DFT-PBEsol run on Ti4ON3 in Pm-3m finished: electrical resistivity at 300 K = 23 uOhm cm